DFT results

Crystal & Space group & Case & Theory & Remark & Result & expt. \\
\hline
V0.5Ti0.5O2 & Pnma & random alloy & r2SCAN+U & - & average V–O nearest-neighbor distance 1.94 Å; average Ti–O nearest-neighbor distance 1.97 Å & - \\
TaInZn₂N₄(010) surface & Pmn2₁, #31 & Zn₂N₂-terminated, with InTaN beneath & r²SCAN & - & out-of-plane displacement of outer zinc atoms (positive away from the slab centre) -0.31 Å; out-of-plane displacement of outer nitrogen atoms (positive away from the slab centre) -0.06 Å & - \\
SnGe3Te4 & Pmn21 & (110) surface, ending in Te over Ge, from the bulk band edges & r2SCAN+rVV10 & - & valence band maximum below the vacuum level 4.5 eV & - \\
Cd₃HgCl₈ & R-3m, #166 & Hg self-interstitial (Hgᵢ) & r2SCAN+rVV10 with HSE06 band edges & further charges may be stable & number of unpaired electrons per defect of charge +2 0.00; number of unpaired electrons per defect of charge +1 1; number of unpaired electrons per defect of charge 0 0.00 & - \\
t-selenium(11-20) surface & - & terminated by 2 Se, with Se beneath, from the bulk band edges & r2SCAN+rVV10 & - & valence band maximum below the vacuum level 5.2 eV & Se (P3121): ionisation energy = 6 eV (photoemission threshold) \\
SrS2 & I4/mcm & (112) surface, ending in half a plane of Sr2S2 over S & r²SCAN & - & surface energy γ 0.6 J/m² & - \\
Ca3Zn2Al4 & C2/m & (20-1) surface, ending in Zn over Ca & r²SCAN & - & work function φ 3.5 eV & - \\
Y2MgVO6 & P21/c & (001) surface, ending in Y2O2 over 2 O and, on the other side, ending in 2 O over MgV & r2SCAN+U & - & averaged surface energy E_surf 1.57 J/m²; occupied surface-state energy referenced to the valence band top 0.54 eV; average tensile surface stress (τ_11 + τ_22)/2 0.9 N/m & - \\
RuPS & P2₁/c, #14 & interstitial H atom (Hᵢ), under the most favorable growth conditions for the defect & r2SCAN with HSE06 band edges & - & defect formation energy E^f for a mid-gap Fermi level 1.54 eV & - \\
L12 FePt3 & Pm-3m & dilute Si solute & r²SCAN & it replaces Pt; with a chemical potential of -0.27 eV for the replaced atom & solution enthalpy referenced to the pure solute element -1.24 eV & - \\
Cr₂Hf(100) surface & Fd-3m, #227 & terminated by half a plane of Cr, with Hf beneath & r²SCAN & - & isotropic part of the surface stress tensor (positive for tension) -0.2 N/m & - \\
KPO2NH & R-3 & (11-20) surface, ending in K over O, from the bulk band edges & r²SCAN & - & E_vac − E_CBM 0.0 eV & - \\
α-quartz GeO2 & P3121 & P on Ge's site next to a vacancy of Ge & r²SCAN & the host may rearrange around P_Ge–v_Ge(+1); P_Ge–v_Ge can rearrange into a lower defect; v_Ge can rearrange into a lower defect & E_bind (P_Ge (q = +1) + v_Ge (q = 0) → (P_Ge-v_Ge) (q = +1), isolated defects minus complex) 1.31 eV & - \\
Zn₂MgTe₃ & Cc, #9 & Tm replacing Zn (Tm_Zn), site 4a: 0.0 0.25 0.5 & r2SCAN+rVV10 with HSE06 band edges & 4f levels left out & transition level (-1/+1) above E_v 2.00 eV; transition level (-1/+1) below E_c 0.59 eV & - \\
TiCrC2 & P63/mmc & (0001) surface, ending in half a plane of Ti over C & r²SCAN & - & work function φ 3.3 eV & - \\
BiInO3 & Pna21 & (110) surface, ending in half a plane of Bi over half a plane of O, half a plane of Bi and 2 O & r²SCAN & - & surface energy γ 0.9 J/m² & - \\
platinum disulfide & R-3m, #166 & Pt vacancy defect (v_Pt) & r2SCAN+rVV10 with HSE06 band edges & - & number of unpaired electrons per defect of charge +2 0.00; number of unpaired electrons per defect of charge +1 1; number of unpaired electrons per defect of charge 0 0.00; number of unpaired electrons per defect of charge -1 1 & - \\
beta-K2SO4-type barium orthosilicate(100) surface & - & Ba-terminated, with 3 O, Si and BaO beneath, from the bulk band edges & HSE & - & E_vac − E_CBM -0.4 eV & - \\
Pd₃Rb₂Se₄ & Fddd, #70 & Br replacing Se (Br_Se), under the most favorable growth conditions for the defect & r2SCAN+rVV10 with HSE06 band edges & further charges may be stable & defect formation energy E^f for a mid-gap Fermi level 1.63 eV & - \\
tin disulfide & P-3m1, #164 & - & r2SCAN+rVV10 & - & E_exf 15.9 meV/Å²; energy per atom required to isolate a layer from the bulk 61 meV per atom; ionisation energy of the monolayer 7.11 eV & - \\
quadruple perovskite Mn₄Cu₃CaO₁₂(100) surface & - & CaCu₃O₄-terminated, with 2 O beneath, from the bulk band edges & r²SCAN & - & valence band maximum below the vacuum level 4.3 eV & - \\
ZrMg₇(101) surface & I4/mmm, #139 & terminated by half a plane of Mg, with Mg, Mg, Mg and Zr beneath & r²SCAN & - & site-projected magnetic moment of the outermost Zr atoms 0.69 μ_B & - \\
Ba2NiTeO6 & R-3m & (01-12) surface, ending in Ba over O & r2SCAN+U & - & surface energy γ 0.8 J/m² & - \\
BaLaCuO₅B(100) surface & P4bm, #100 & terminated by half a plane of O, with O beneath & r²SCAN & - & isotropic part of the surface stress tensor (positive for tension) 0.5 N/m & - \\